First-principles data

Calculations on BeP2 (C2/c) with r2SCAN yield an electron mass (at 3° from the normal to the ab plane) of 0.39 m_e, an electron mass (along b) of 0.49 m_e and an electron mass (at 3° from a) of 0.56 m_e.